{"formula": "(100) tetragonal FeSb₂O₆ surface", "sg": "P4₂/mnm", "case": "9.4 Å film", "xc": "PBEsol", "net spin moment [μ_B/atom]": 0.47}
{"formula": "monoclinic V₃Se₃S", "sg": "Cm", "xc": "PBEsol", "remark": "doubtful: it relaxed to a cell whose proportions differ from the given one's by over 8%", "net spin moment [μ_B/atom]": 0.27}
{"formula": "trigonal Ni₉Hf₄Ti₅", "sg": "P31m", "xc": "OFR2", "net spin moment [μ_B/atom]": 0.12}
{"formula": "(100) tetragonal NpAsS surface", "sg": "P4/nmm", "case": "3.8 Å film", "xc": "LDA", "net spin moment [μ_B/atom]": 1.29}
{"formula": "IrF4", "sg": "Fdd2", "case": "(100) surface, 9.4 Å film", "xc": "HSE06", "net spin moment [μ_B/atom]": 0.40}
{"formula": "FeCoNi3", "sg": "I4mm", "case": "(100) surface, 7.4 Å film", "xc": "HSE06", "remark": "doubtful: the cells may be in different spin or electronic states, so their differences needn't come from the stated change", "net spin moment [μ_B/atom]": 1.52}
{"formula": "orthorhombic RhNi₃", "sg": "Pmmn", "xc": "HSE06", "net spin moment [μ_B/atom]": 0.92}
{"formula": "orthorhombic CsUTiTe₅", "sg": "Pmma", "xc": "MVS", "net spin moment [μ_B/atom]": 0.33}
{"formula": "hexagonal FeGe", "sg": "P6/mmm", "xc": "LDA", "net spin moment [μ_B/atom]": 0.57, "experimental value": "FeGe (B20, P213): saturation moment per atom = 0.5 μB (bulk, field-saturated helimagnet)"}
{"formula": "(110) orthorhombic Ir₂Ni₅Ga surface", "sg": "Fmmm", "case": "6.3 Å film", "xc": "HSE12s", "net spin moment [μ_B/atom]": 0.84}
{"formula": "tetragonal CmCdO₂", "sg": "P4/mmm", "xc": "PBEsol", "net spin moment [μ_B/atom]": 1.69}
{"formula": "(010) orthorhombic Ti₂CrCN₂ surface", "sg": "Immm", "case": "8.3 Å film", "xc": "MS-B86bl", "net spin moment [μ_B/atom]": 0.44}
{"formula": "(100) monoclinic Ru₃Co₃Ni₂Al₄ surface", "sg": "P2/m", "case": "6.1 Å film", "xc": "HSE06", "net spin moment [μ_B/atom]": 0.51}
{"formula": "CoSb2O3Br2", "sg": "P-1", "xc": "vdW-DF2", "remark": "not the ground state", "net spin moment [μ_B/atom]": 0.38}
{"formula": "monoclinic Fe₂Ni₃", "sg": "C2/m", "xc": "r²SCAN+rVV10", "net spin moment [μ_B/atom]": 1.59, "experimental value": "Fe0.4Ni0.6 (alloy, Fm-3m): saturation moment per atom = 1.45 μB"}
{"formula": "triclinic FeN₄", "sg": "P1̄", "xc": "r2SCAN", "net spin moment [μ_B/atom]": 0.00}
{"formula": "monoclinic CoNiCu₄", "sg": "Cm", "xc": "r2SCAN", "net spin moment [μ_B/atom]": 0.36}
{"formula": "monoclinic Rh₄Co", "sg": "C2/m", "xc": "OFR2", "net spin moment [μ_B/atom]": 0.39}
{"formula": "AuCoS2", "sg": "R-3m", "case": "(10-10) surface, 4.8 Å film", "xc": "PBEsol+SOC", "net spin moment [μ_B/atom]": 0.12}
{"formula": "(010) orthorhombic MnFe₂Co₃ surface", "sg": "Cmmm", "case": "12.0 Å film", "xc": "PBEsol", "net spin moment [μ_B/atom]": 2.14}
{"formula": "(100) tetragonal KNaGdTaO₅ surface", "sg": "P4/nmm", "case": "11.3 Å film", "xc": "HISS", "net spin moment [μ_B/atom]": 0.78}
{"formula": "(112̄0) rhombohedral VO surface", "sg": "R3̄m", "case": "5.3 Å film", "xc": "r2SCAN", "remark": "doubtful", "net spin moment [μ_B/atom]": 0.00}
{"formula": "Ni2P2O7", "sg": "C2/m", "case": "(110) surface, 14.9 Å film", "xc": "r²SCAN+rVV10", "remark": "not the ground state", "net spin moment [μ_B/atom]": 0.36}
{"formula": "cubic HfNbMnCo", "sg": "F4̄3m", "xc": "HSE06", "net spin moment [μ_B/atom]": 0.31}
{"formula": "RuCo2Cu2Al5", "sg": "Amm2", "xc": "HSE06", "net spin moment [μ_B/atom]": 0.28}
{"formula": "(112̄0) rhombohedral FeCo₂Ni₄ surface", "sg": "R3m", "case": "4.9 Å film", "xc": "PBEsol", "net spin moment [μ_B/atom]": 1.32}
{"formula": "Co5Cu2", "sg": "R-3m", "case": "(11-20) surface, 3.7 Å film", "xc": "PBEsol", "net spin moment [μ_B/atom]": 1.29}
{"formula": "(100) orthorhombic Co₂Ge surface", "sg": "Pnma", "case": "7.4 Å film", "xc": "r2SCAN", "net spin moment [μ_B/atom]": 0.91}
{"formula": "VAlO3", "sg": "P21/m", "case": "(001) surface, 14.0 Å film", "xc": "PBEsol", "remark": "not the ground state", "net spin moment [μ_B/atom]": 0.40}
{"formula": "(100) orthorhombic Co₂Pt surface", "sg": "Pnma", "case": "7.7 Å film", "xc": "PBEsol", "net spin moment [μ_B/atom]": 1.33}
{"formula": "monoclinic PtSnV₂Se₈", "sg": "C2/m", "case": "sheet, 2 layers", "xc": "HSE06+D3(BJ)", "remark": "doubtful: the cells may differ in a second way, such as a distortion that only some of them made, so their differences needn't come from the stated change", "net spin moment [μ_B/atom]": 0.17}
{"formula": "tetragonal Co₂Pt₂NiAl", "sg": "P4mm", "xc": "r2SCAN", "remark": "doubtful", "net spin moment [μ_B/atom]": 0.65}